Calculated properties

We ran r²SCAN+rVV10 with HSE06 band edges on Fm-3m NaCl(110) on F-43m CdSe(110), fit 2 and found that its valence-band offset (NaCl minus CdSe) is -2.20 eV and its conduction-band offset (NaCl minus CdSe) is 3.10 eV.

When In0.125Ga0.875Sb/AlAs0.5Sb0.5 on In0.6875Ga0.3125As(001) is calculated with HSE06+SOC, the conduction-band offset (AlAs<sub>0.5</sub>Sb<sub>0.5</sub> minus In<sub>0.125</sub>Ga<sub>0.875</sub>Sb) is 0.0594 eV, the valence-band offset (In<sub>0.125</sub>Ga<sub>0.875</sub>Sb minus AlAs<sub>0.5</sub>Sb<sub>0.5</sub>) is 0.917 eV, the calculated E<sub>g</sub>(In<sub>0.125</sub>Ga<sub>0.875</sub>Sb) is 0.549 eV and the calculated E<sub>g</sub>(AlAs<sub>0.5</sub>Sb<sub>0.5</sub>) is 1.52 eV.

We ran r²SCAN+rVV10 on a film of Hf (0001) on HfO<sub>2</sub> (001) (tetragonal zirconia structure) and found that its interface spacing is 1.45 Å.

When an Ag (111) (Fm-3m)/ZnSe (111)A (F-43m) stack, coincidence cell 3 is calculated with r²SCAN+rVV10, the shortest nearest-neighbour distance across the interface is 2.68 Å and the interface dipole barrier is 0.165 eV.

We ran r²SCAN on Pt3La on amorphous ZrO2 (remark: a learned potential made the glass) and found that its electrode work function (WF) after interface cleavage is 3.10 eV and its ideal work of separation with unrelaxed surfaces is 2.52 J/m^2.

We ran r²SCAN+rVV10 on a CaHBr (001) (P4/nmm)/Bi<sub>2</sub>SiO<sub>5</sub> (100) (Cmc2<sub>1</sub>) stack and found that its shortest nearest-neighbour distance across the interface is 3.13 Å and its interface dipole barrier is -0.417 eV.

We ran r²SCAN+rVV10 on Fm-3m Pd(110) on P21/m TiS3(001) (remark: this method failed a lab check: work of separation) and found that its work per unit area to separate the interface into two free surfaces is 1.57 J/m^2.

When a Ta<sub>3</sub>Al<sub>2</sub>C (110) (P4<sub>1</sub>32)/Sr<sub>2</sub>SnS<sub>4</sub> (010) (Ama2) stack is calculated with r²SCAN+rVV10 (remark: this method failed a lab check: work of separation), the work per unit area to separate the interface into two free surfaces is 1.96 J/m^2.

We ran r²SCAN+rVV10 with HSE06 band edges on a film of Ti (0001) on MgF<sub>2</sub> (110) (rutile type) and found that its n-type Schottky barrier is 2.39 eV.

We ran GGA-PBEsol on a (131) slab of P1 Ti3 (space group Cmcm) and found that its γ<sub>surf</sub> is 2.2 J/m^2.

We ran r²SCAN+rVV10 on a SmSF (001) (P4/nmm)/GaAs (100) (F-43m) stack, coincidence cell 2 and found that its work per unit area to separate the interface into two free surfaces is 1.10 J/m^2, its shortest nearest-neighbour distance across the interface is 2.58 Å and its interface dipole barrier is -0.0387 eV.

When a Cu (111) (Fm-3m)/GaP (111)B (F-43m) stack is calculated with r²SCAN+rVV10, the shortest nearest-neighbour distance across the interface is 2.29 Å and the interface dipole barrier is -0.781 eV.

We ran r²SCAN+rVV10 on Fm-3m TiN(100) on Fm-3m CaF2(110) (remark: this method failed a lab check: work of separation) and found that its work per unit area to separate the interface into two free surfaces is 0.744 J/m^2.

We ran r²SCAN+rVV10 on Pca21 ZrO2(100) on Fm-3m PbTe(100) and found that its work per unit area to separate the interface into two free surfaces is 0.414 J/m^2, its shortest nearest-neighbour distance across the interface is 2.62 Å and its interface dipole barrier is 0.336 eV.

When a Ti (10-10) (P6<sub>3</sub>/mmc) contact to AlN (11-20) (P6<sub>3</sub>mc), coincidence cell 2 is calculated with r²SCAN+rVV10 with HSE06 band edges (remark: this method failed a lab check: a barrier's change between two metals on one substrate), the n-type Schottky barrier is 2.80 eV and the p-type Schottky barrier is 2.84 eV.

We ran r²SCAN+rVV10 with HSE06 band edges on RbBr(100) (Fm-3m) deposited on K2PtCl4(001) (P4/mmm) and found that its valence-band offset (RbBr minus K<sub>2</sub>PtCl<sub>4</sub>) is -1.38 eV and its conduction-band offset (RbBr minus K<sub>2</sub>PtCl<sub>4</sub>) is 0.907 eV.

When Fm-3m CaF2(110) on P2/c GdTaO4(010), fit 2 is calculated with r²SCAN+rVV10 with HSE06 band edges (remark: 4f levels left out), the valence-band offset (CaF<sub>2</sub> minus GdTaO<sub>4</sub>) is -1.54 eV and the conduction-band offset (CaF<sub>2</sub> minus GdTaO<sub>4</sub>) is 2.35 eV.

When a ZrSi<sub>2</sub> (010) (Cmcm)/4H SiC (11-20) stack is calculated with r²SCAN+rVV10, the shortest nearest-neighbour distance across the interface is 1.91 Å and the interface dipole barrier is 0.768 eV.

We ran r²SCAN+rVV10 on an Ir (100) (Fm-3m)/LaSF (001) (P4/nmm) stack (remark: this method failed a lab check: work of separation) and found that its work per unit area to separate the interface into two free surfaces is 2.36 J/m^2.

We ran r²SCAN+rVV10 on a Ba<sub>2</sub>ZnO<sub>3</sub> (001) (C2/c)/InGaZnO<sub>4</sub> (11-20) (R3m) stack and found that its work per unit area to separate the interface into two free surfaces is 1.44 J/m^2, its shortest nearest-neighbour distance across the interface is 1.88 Å and its interface dipole barrier is -1.16 eV.

When an YPt<sub>2</sub> (111) (Fd-3m) contact to BeS (110) (F-43m), coincidence cell 2 is calculated with r²SCAN+rVV10 with HSE06 band edges (remark: this method failed a lab check: a barrier's change between two metals on one substrate), the n-type Schottky barrier is 1.39 eV and the p-type Schottky barrier is 2.69 eV.

We ran HSE06+SOC on the junction between GaP0.5As0.5 and Zn0.75Mg0.25S0.625Se0.375, coherently strained to (110)-oriented GaP0.5As0.5 and found that its valence-band offset (GaP0.5As0.5 minus Zn0.75Mg0.25S0.625Se0.375) is 1.29 eV, its calculated E<sub>g</sub>(GaP0.5As0.5) is 2.01 eV and its calculated E<sub>g</sub>(Zn<sub>0.75</sub>Mg<sub>0.25</sub>S<sub>0.625</sub>Se<sub>0.375</sub>) is 3.05 eV.

When an AlGaN<sub>2</sub> (110) (Pmc2<sub>1</sub>) [wurtzite (10-10)]/SiB<sub>3</sub> (110) (Imma) stack is calculated with r²SCAN+rVV10, the work per unit area to separate the interface into two free surfaces is 2.79 J/m^2, the shortest nearest-neighbour distance across the interface is 1.51 Å and the interface dipole barrier is -0.703 eV.

When a (010) slab of C3 Ga3 Lu2 Nb4 (space group Cmcm) is calculated with r²SCAN, the electron work function is 4.0 eV.

We ran r²SCAN+rVV10 on a PbF<sub>2</sub> (111) (Fm-3m)/CdSe (111)A (F-43m) stack, coincidence cell 4 and found that its work per unit area to separate the interface into two free surfaces is 0.644 J/m^2, its shortest nearest-neighbour distance across the interface is 2.32 Å and its interface dipole barrier is -0.477 eV.

When Mg1 N1 Zr3 (space group Pm-3m) is calculated with r²SCAN, the exothermicity of the reaction with Mg(s) is 0.00 eV per Mg atom and the mass of Mg taken up in step 1 relative to initial sample mass is 0.0 %.

We ran r²SCAN+rVV10 on a NbSi<sub>2</sub> (10-11) (P6<sub>2</sub>22)/AlN (10-10) (P6<sub>3</sub>mc) stack and found that its shortest nearest-neighbour distance across the interface is 1.79 Å and its interface dipole barrier is 0.669 eV.

When a Sc<sub>2</sub>Si<sub>2</sub>O<sub>7</sub> (010) (C2/m)/CdTe (110) (F-43m) stack is calculated with r²SCAN+rVV10, the work per unit area to separate the interface into two free surfaces is 0.561 J/m^2, the shortest nearest-neighbour distance across the interface is 2.32 Å and the interface dipole barrier is -1.58 eV.

We ran r²SCAN on the (113) surface of TiIr5Si (space group P4/mmm) and found that its electron work function is 5.0 eV.

We ran HSE06+SOC on the junction between Ga<sub>0.6875</sub>Al<sub>0.3125</sub>As and Ga<sub>0.0625</sub>Al<sub>0.9375</sub>As, coherently strained to (001)-oriented GaAs and found that its conduction-band offset (Ga0.0625Al0.9375As minus Ga0.6875Al0.3125As) is -0.117 eV, its valence-band offset (Ga0.6875Al0.3125As minus Ga0.0625Al0.9375As) is 0.367 eV, its calculated E<sub>g</sub>(Ga0.6875Al0.3125As) is 1.72 eV and its calculated E<sub>g</sub>(Ga0.0625Al0.9375As) is 1.97 eV.

We ran HSE06+SOC on the junction between CdSe and Zn<sub>0.5</sub>Hg<sub>0.5</sub>Te, coherently strained to (001)-oriented ZnTe and found that its conduction-band offset (Zn0.5Hg0.5Te minus CdSe) is 0.373 eV, its valence-band offset (CdSe minus Zn0.5Hg0.5Te) is -1.07 eV, its calculated E<sub>g</sub>(CdSe) is 1.38 eV and its calculated E<sub>g</sub>(Zn0.5Hg0.5Te) is 0.685 eV.

We ran r²SCAN+rVV10 with HSE06 band edges on a film of GaAs (110) (F-43m) on SrZrO<sub>3</sub> (110) (Pm-3m) and found that its valence-band offset (GaAs minus SrZrO<sub>3</sub>) is 3.27 eV and its conduction-band offset (GaAs minus SrZrO<sub>3</sub>) is -0.269 eV.